Computed values

Crystal, Space group, System, Functional, Remark, ⁶⁹Ga quadrupolar coupling constant CQ [MHz]
wurtzite GaN, P63mc, "vacancy of Ga, charge -1, spin 1, about Cs symmetry, nucleus: Ga with 4 N at 1.92 to 1.95 Å, 1.93 Å from the atom with the most spin, mean of 2 alike", PBEsol on HSE06 geometries, "the sign means little, as η is near 1", -10.2